formula	space group	case	functional	remark	substitution energy [eV]
rhombohedral yttrium indium nitride (Y$_{3}$InN$_{4}$)	#166	Sn-for-Y substitution (Sn$_\text{Y}$) (site 1 of 2), on 1 of 12 sublattice sites	LAK	doubtful: it includes the strain energy of another functional's geometry	5.35
rock salt cadmium sulphide	-	Al-for-Cd substitution (Al$_\text{Cd}$), on 1 of 16 sublattice sites	LDA	doubtful	-1.18